The band of the C-H stretch of CH2 bonded to C and N (the lower in wavenumber of 2 such; one mode per cell) at the reacting site before the step O-H* + O-Hf(NEtMe)3* → (O)2Hf(NEtMe)2* + HNEtMe (earlier: Hf(NEtMe)4 binds at O-H and loses NEtMe as HNEtMe) on a-SiO2 (4.1 OH/nm²) (cell covering 1.5 square nanometres) was studied in PBEsol (remark: such values missed their lab check in r2SCAN+rVV10; one small patch, and a learned potential made the glass), where its harmonic frequency ω equals 2861 cm-1.
An ordered monolayer of the thiol C12H26S (R-SH → RS* + ½ H2, R = dodecyl) on (111) face of bare gold (packing density 4.58 molecules/nm², 1 per supercell) was studied in optB88-vdW on rev-vdW-DF2 geometries (remark: not checked against measurements; noisy by about 0.05 eV; without the herringbone reconstruction), where its work function of the surface without the monolayer equals 5.46 eV.